{"compound": "CdHg2ZnTe4", "space_group": "I-4", "system": "-0.8% biaxial strain in the (001) plane", "method": "Stillinger-Weber (force field)", "volume [Å³/atom]": 32.1}